Simulation summary

Q: What does SevenNet-0 (machine-learned potential) give for Ba₂ZrNbO₆ [P4/mmm, No. 123]?
A: The shear modulus (Hill average) is 73.15 GPa, the Young's modulus (Hill average) is 188.7 GPa, the Poisson's ratio (Hill average) is 0.289, the longitudinal speed of sound in a polycrystal is 6.314 km/s, the transverse speed of sound in a polycrystal is 3.437 km/s and the elastic Debye temperature is 464.1 K.

Q: What does PET-OMAD-S (machine-learned potential) give for CsW₂N₆ [Fd3̄m, No. 227]?
A: The shear modulus (Hill average) is 31.61 GPa, the Young's modulus (Hill average) is 84.54 GPa, the elastic constant C11 is 118.3 GPa, the elastic constant C12 is 70.59 GPa and the elastic constant C44 is 38.19 GPa.